First-principles data

Q: What does HISS give for tetragonal ordered HgSn$_{0.5}$Si$_{0.5}$As$_2$ (No. 82)?
A: The theoretical direct gap E$_g$,dir is 0.234 eV.

Q: What does r2SCAN meta-GGA give for trigonal Na2 P2 Th1(10$\bar{1}$1) (No. 164) (10.1 Å film)?
A: The theoretical direct gap E$_g$,dir is 1.616 eV.

Q: What does GW (G0W0@r²SCAN) give for a sheet of HgTeSe2 (C2/m) (1 layer)?
A: The theoretical direct gap E$_g$,dir is 3.135 eV.

Task: estimate the r2SCAN meta-GGA result for the (110) surface of CaInBr3 (Cmcm) (8.0 Å film).
Answer: theoretical direct gap E$_g$,dir 3.386 eV